Calculated properties

formula; symmetry; case; theory; calculated bandgap energy [eV]
MnCo5Ni2; I4/mmm; in the MnCo5Pt2 lattice; DFT-HSE06; 0.00